| crystal | system | functional | remark | ΔE_seg (bulk Ru substitutional reference, negative = exothermic segregation) [eV] |
|---|---|---|---|---|
| Mn at the [1-100](11-24) STGB in hcp Ru (tilt axis [1-100], boundary plane (11-24)) | substituting for Ru 1.2 Å from the boundary plane, one solute atom per 0.65 nm² | r²SCAN | this method missed its lab check | -0.28 |